Calculated properties

GaN(101̄0) with each surface Ga terminated by one F and each surface N by one H, etch step *Ga + *NH + HF(g) + H2O(g) → *Ga-F + *NH-H + H2O(g) (HF splitting its H-F bond over Ga and NH, with H2O as the proton's relay), computational cell spanning 0.99 nm² in the surface plane
functional: r²SCAN+rVV10
remark: the product has a lower form
new Ga-F bond length in the product: 1.83 Å
new N-H bond length in the product: 1.03 Å